Simulation summary

## zinc-blende HfC in F-43m, (110) surface, 7.1 Å film
HSE06@PBE results
electron affinity: 2.70 eV

## α-quartz SiO2 in P3221, (0001) surface, 11.0 Å film
PBE+D3(BJ) results
electron affinity: 4.22 eV
experiment: SiO2 (amorphous): electron affinity 0.9 eV (300 K, approximate)